formula, space group, theory, remark, result
InGa3PBi3, Amm2, PET-MAD-S 1.6 (machine-learned potential), without LO-TO splitting, top zone-centre optical mode 276 1/cm
BaScGa, #129, hybrid DFT (HSE06), -, compression modulus 34 GPa
MgCd₂Hg₂Se₅, #119, DFT (PBEsol), -, modulus of rigidity (Hill average) 14.72 GPa; E_VRH 40.25 GPa; elastic modulus C11 75.78 GPa; elastic modulus C12 32.34 GPa; elastic modulus C13 45.04 GPa; elastic modulus C33 59.60 GPa
SnGeSi₂O₈, #35, hybrid DFT (HSE06), -, average volume per atom 9.1 Å3/atom